formula  space group  system  method  calculated maximum gap around the Fermi energy [eV]  calculated energy separation between the highest filled and lowest empty states [eV]
RbMg4Sb3  R-3m, rhombohedral  neutral Rb vacancy defect, 32-atom cell  DFT (PBEsol)  0.604  0.000
Ru7SSi8  P1, triclinic  far pair  hybrid DFT (HSE06)  0.214  0.000
MgCdZn2O4  P-42m  neutral Zn vacancy, 32-atom cell  TASK  2.471  0.000
In3Ga3Se5Te  P3m1, trigonal  -  DD-RSH-CAM  1.323  1.323